formula; space group; system; method; remark; result
single Mo atom on unsupported 1H-phase WSe2 monolayer with a pore left by removing one W and its full shell of six Se; -; -; rev-vdW-DF2 on r²SCAN+rVV10 geometries; "the same calculation in r2SCAN+rVV10 missed its lab check; the empty opening is metastable"; "binding energy (at its deepest site, against the free atom, positive if bound) 7.23 eV; energy relative to the free atom (at the transition state for passing through) -6.60 eV; energy relative to an adatom on the pristine sheet (at its deepest site) -6.40 eV; energy relative to an adatom on the pristine sheet (at the transition state for passing through) -5.77 eV"
copper (Cu); Fm-3m; F_Cu-N_i pair, supercell of 108 sites, pair distance 3.46 Å, 1 shared host neighbour, N with 6 neighbouring Cu; RPBE on rescaled r²SCAN geometries; not checked against measurements; binding energy (positive if they attract) 0.032 eV
single Zn atom on free-standing monolayer 1H-TaS2 with a single Ta vacancy; -; -; RPBE on rev-vdW-DF2 geometries; the same calculation in r2SCAN+rVV10 missed its lab check; "binding energy (at its deepest site, against the free atom, positive if bound) 2.81 eV; energy relative to the free atom (at the transition state for passing through) -1.79 eV; energy relative to an adatom on the pristine sheet (at its deepest site) -2.55 eV; energy relative to an adatom on the pristine sheet (at the transition state for passing through) -1.53 eV"
free-standing monolayer 1H-MoS2 with a 21.8°, S-S-bonded 5-7 tilt boundary and one adsorbed Ag atom; -; -; r²SCAN+rVV10; this method missed its lab check; "binding energy (at its deepest site, against the free atom, positive if bound) 1.63 eV; energy relative to bulk Ag (at its deepest site) 1.54 eV; energy relative to an adatom on the pristine sheet (at its deepest site) -0.76 eV"
aluminum (Al); Fm-3m; Ti_Al-H_i pair, separated by 3.42 Å, 2 host atoms adjacent to both, 4 Al around H, 108-site supercell; r²SCAN; "not checked against measurements; may not be converged with the k-mesh"; binding energy (positive if they attract) 0.045 eV
K single atom on pristine GaSe monolayer, free-standing; -; -; RPBE on r²SCAN+rVV10 geometries; the same calculation in r2SCAN+rVV10 missed its lab check; "binding energy (at its deepest site, against the free atom, positive if bound) 0.80 eV; energy relative to the free atom (at the transition state for passing through) 2.47 eV"
Rh; Fm-3m; O-O pair (interstitial O), 108-site supercell; PBEsol on rescaled r²SCAN geometries; "not checked against measurements; the interaction reaches far, so further shells and periodic images may matter"; binding energy (of the most stable configuration found, positive if they attract) 0.294 eV
one Ga atom on free-standing monolayer 1H-TaS2 with one Ta vacancy; -; -; r²SCAN+rVV10 on rev-vdW-DF2 geometries; "this method missed its lab check; noisy, as this method makes the sheet falsely magnetic"; "binding energy (at its deepest site, against the free atom, positive if bound) 5.80 eV; energy relative to the free atom (at the transition state for passing through) -3.17 eV; energy relative to an adatom on the pristine sheet (at its deepest site) -2.74 eV; energy relative to an adatom on the pristine sheet (at the transition state for passing through) -0.11 eV"
single Mo atom on suspended h-BN monolayer with a tetravacancy centred on one N whose 6 edge atoms are each terminated by one H; -; -; RPBE on r²SCAN+rVV10 geometries; "the same calculation in r2SCAN+rVV10 missed its lab check; a lower state that displaces an atom of the sheet isn't counted"; "binding energy (at its deepest site, against the free atom, positive if bound) -0.10 eV; energy relative to an adatom on the pristine sheet (at its deepest site) -0.02 eV"
one Al atom on free-standing monolayer h-BN with a divacancy; -; -; rev-vdW-DF2 on r²SCAN+rVV10 geometries; the same calculation in r2SCAN+rVV10 missed its lab check; "binding energy (at its deepest site, against the free atom, positive if bound) 7.65 eV; energy relative to an adatom on the pristine sheet (at its deepest site) -7.33 eV"
one Fe atom on free-standing graphene with a hexavacancy (one ring removed); -; -; rev-vdW-DF2 on r²SCAN+rVV10 geometries; the same calculation in r2SCAN+rVV10 missed its lab check; "binding energy (at its deepest site, against the free atom, positive if bound) 6.71 eV; energy relative to an adatom on the pristine sheet (at its deepest site) -6.17 eV"
Pd single atom on free-standing 1H-phase MoS2 monolayer with one Re dopant occupying one Mo site; -; -; HSE06+rVV10 on r²SCAN+rVV10 geometries; the same calculation in r2SCAN+rVV10 missed its lab check; "binding energy (at its deepest site, against the free atom, positive if bound) 2.17 eV; energy relative to the free atom (at the transition state for passing through) 2.34 eV; energy relative to an adatom on the pristine sheet (at its deepest site) -0.02 eV; energy relative to an adatom on the pristine sheet (at the transition state for passing through) 4.49 eV"
copper dialuminide (CuAl2); I4/mcm; Ti_Al-H_i pair, θ phase structure, 96-site supercell, 1.83 Å apart, sharing 3 host neighbours, H beside 3 Al; RPBE on rescaled r²SCAN geometries; "not checked against measurements; the interaction reaches far, so further shells and periodic images may matter"; binding energy (positive if they attract) 0.124 eV
single Sb atom on free-standing ML 1H-MoS2 with a pair of nearest-neighbour vacant S columns; -; -; rev-vdW-DF2 on r²SCAN+rVV10 geometries; the same calculation in r2SCAN+rVV10 missed its lab check; "binding energy (at its deepest site, against the free atom, positive if bound) 3.39 eV; energy relative to the free atom (at the transition state for passing through) -0.59 eV; energy relative to an adatom on the pristine sheet (at its deepest site) -2.90 eV; energy relative to an adatom on the pristine sheet (at the transition state for passing through) -0.10 eV"
lone silver atom on a free-standing one-layer 1H-WS2 membrane with one missing S atom in the top face; -; -; HSE06+rVV10 on r²SCAN+rVV10 geometries; the same calculation in r2SCAN+rVV10 missed its lab check; "binding energy (at its deepest site, against the free atom, positive if bound) 2.35 eV; energy relative to the free atom (at the transition state for passing through) 4.82 eV; energy relative to an adatom on the pristine sheet (at its deepest site) -1.78 eV; energy relative to an adatom on the pristine sheet (at the transition state for passing through) 5.39 eV"
lone tantalum atom on a free-standing one-layer 1T-HfSe2 membrane with one missing Se atom in the top face; -; -; HSE06+rVV10 on r²SCAN+rVV10 geometries; the same calculation in r2SCAN+rVV10 missed its lab check; "binding energy (at its deepest site, against the free atom, positive if bound) 5.57 eV; energy relative to an adatom on the pristine sheet (at its deepest site) -0.80 eV"
one Ta atom on free-standing monolayer 1H-MoS2 with two neighbouring S vacancies in the upper face; -; -; rev-vdW-DF2 on r²SCAN+rVV10 geometries; "the same calculation in r2SCAN+rVV10 missed its lab check; a lower state that displaces an atom of the sheet isn't counted"; "binding energy (at its deepest site, against the free atom, positive if bound) 7.04 eV; energy relative to an adatom on the pristine sheet (at its deepest site) -3.87 eV"
single Mg adatom on a free-standing pristine 1T-HfS2 monolayer; -; -; RPBE on r²SCAN+rVV10 geometries; "the same calculation in r2SCAN+rVV10 missed its lab check; may not be converged"; "binding energy (at its deepest site, against the free atom, positive if bound) 0.95 eV; energy relative to the free atom (at the transition state for passing through) 2.59 eV"
single Ti atom on unsupported 1H-phase WS2 monolayer with a W vacancy and three of the S atoms bonded to it also missing, cut from the upper face; -; -; RPBE on r²SCAN+rVV10 geometries; the same calculation in r2SCAN+rVV10 missed its lab check; "binding energy (at its deepest site, against the free atom, positive if bound) 6.74 eV; energy relative to the free atom (at the transition state for passing through) -6.69 eV; energy relative to an adatom on the pristine sheet (at its deepest site) -5.20 eV; energy relative to an adatom on the pristine sheet (at the transition state for passing through) -5.15 eV"
one Cd atom on free-standing pristine monolayer 1T-HfSe2; -; -; HSE06+rVV10 on r²SCAN+rVV10 geometries; the same calculation in r2SCAN+rVV10 missed its lab check; binding energy (at its deepest site, against the free atom, positive if bound) 0.26 eV
one iridium atom on a suspended hexagonal BN single layer containing a double vacancy; -; -; r²SCAN+rVV10; this method missed its lab check; "binding energy (at its deepest site, against the free atom, positive if bound) 9.29 eV; energy relative to the free atom (at the transition state for passing through) -8.62 eV; energy relative to bulk Ir (at its deepest site) -1.71 eV; energy relative to bulk Ir (at the transition state for passing through) -1.04 eV; energy relative to an adatom on the pristine sheet (at its deepest site) -8.22 eV; energy relative to an adatom on the pristine sheet (at the transition state for passing through) -7.56 eV"
single Y adatom on a free-standing pristine 1T-TiS2 monolayer; -; -; RPBE on r²SCAN+rVV10 geometries; the same calculation in r2SCAN+rVV10 missed its lab check; "binding energy (at its deepest site, against the free atom, positive if bound) 5.81 eV; energy relative to the free atom (at the transition state for passing through) -2.85 eV"
Co adatom on a free-standing 1H-WS2 monolayer with a V_S2 column vacancy (top and bottom S of the same column missing); -; -; RPBE on r²SCAN+rVV10 geometries; the same calculation in r2SCAN+rVV10 missed its lab check; "binding energy (at its deepest site, against the free atom, positive if bound) 2.81 eV; energy relative to the free atom (at the transition state for passing through) -0.01 eV; energy relative to an adatom on the pristine sheet (at its deepest site) -1.10 eV; energy relative to an adatom on the pristine sheet (at the transition state for passing through) 1.69 eV"
single Au adatom on free-standing pristine monolayer h-BN under 2% biaxial tensile strain; -; -; HSE06+rVV10 on r²SCAN+rVV10 geometries; the same calculation in r2SCAN+rVV10 missed its lab check; "binding energy (at its deepest site, against the free atom, positive if bound) 0.35 eV; energy relative to the free atom (at the transition state for passing through) 7.91 eV"
single Bi atom on freestanding graphene with a H-terminated four-atom hole (one C and its three neighbours), one H on each of 6 rim atoms; -; -; r²SCAN+rVV10; "this method missed its lab check; may not be converged"; "binding energy (at its deepest site, against the free atom, positive if bound) 0.31 eV; energy relative to the free atom (at the transition state for passing through) 1.11 eV; energy relative to bulk Bi (at its deepest site) 2.24 eV; energy relative to bulk Bi (at the transition state for passing through) 3.65 eV; energy relative to an adatom on the pristine sheet (at its deepest site) -0.13 eV; energy relative to an adatom on the pristine sheet (at the transition state for passing through) 1.29 eV"
lone tungsten (W) atom on free-standing monolayer h-BN with an isolated B vacancy, lattice stretched 4% in both in-plane directions; -; -; r²SCAN+rVV10; this method missed its lab check; "binding energy (at its deepest site, against the free atom, positive if bound) 10.71 eV; energy relative to the free atom (at the transition state for passing through) -10.03 eV; energy relative to bulk W (at its deepest site) -2.35 eV; energy relative to bulk W (at the transition state for passing through) -1.67 eV; energy relative to an adatom on the pristine sheet (at its deepest site) -10.29 eV; energy relative to an adatom on the pristine sheet (at the transition state for passing through) -9.61 eV"
single Co atom on freestanding monolayer h-BN with one N vacancy; -; -; RPBE on r²SCAN+rVV10 geometries; the same calculation in r2SCAN+rVV10 missed its lab check; "binding energy (at its deepest site, against the free atom, positive if bound) 4.60 eV; energy relative to the free atom (at the transition state for passing through) -1.33 eV; energy relative to an adatom on the pristine sheet (at its deepest site) -4.59 eV; energy relative to an adatom on the pristine sheet (at the transition state for passing through) -1.33 eV"
single K atom on freestanding pristine monolayer 1H-TaS2; -; -; rev-vdW-DF2; the same calculation in r2SCAN+rVV10 missed its lab check; "binding energy (at its deepest site, against the free atom, positive if bound) 3.41 eV; energy relative to the free atom (at the transition state for passing through) 4.62 eV; energy relative to bulk K (at its deepest site) -2.57 eV; energy relative to bulk K (at the transition state for passing through) 5.45 eV"
lone tin atom on a free-standing one-layer 1H-WS2 membrane with one missing S atom in the top face; -; -; HSE06+rVV10 on r²SCAN+rVV10 geometries; the same calculation in r2SCAN+rVV10 missed its lab check; "binding energy (at its deepest site, against the free atom, positive if bound) 3.39 eV; energy relative to the free atom (at the transition state for passing through) 4.78 eV; energy relative to an adatom on the pristine sheet (at its deepest site) -2.40 eV; energy relative to an adatom on the pristine sheet (at the transition state for passing through) 5.76 eV"
one Al atom on free-standing pristine monolayer 1H-MoSe2; -; -; r²SCAN+rVV10; this method missed its lab check; "binding energy (at its deepest site, against the free atom, positive if bound) 1.36 eV; energy relative to the free atom (at the transition state for passing through) 0.62 eV; energy relative to bulk Al (at its deepest site) 2.37 eV; energy relative to bulk Al (at the transition state for passing through) 4.35 eV"
single Mg atom on a freestanding 1L graphene sheet with no defects; -; -; RPBE on r²SCAN+rVV10 geometries; the same calculation in r2SCAN+rVV10 missed its lab check; "binding energy (at its deepest site, against the free atom, positive if bound) -0.05 eV; energy relative to the free atom (at the transition state for passing through) 9.94 eV"
one Pd atom on free-standing monolayer h-BN with a divacancy; -; -; r²SCAN+rVV10; this method missed its lab check; "binding energy (at its deepest site, against the free atom, positive if bound) 6.36 eV; energy relative to the free atom (at the transition state for passing through) -5.59 eV; energy relative to bulk Pd (at its deepest site) -1.92 eV; energy relative to bulk Pd (at the transition state for passing through) -1.15 eV; energy relative to an adatom on the pristine sheet (at its deepest site) -5.07 eV; energy relative to an adatom on the pristine sheet (at the transition state for passing through) -4.30 eV"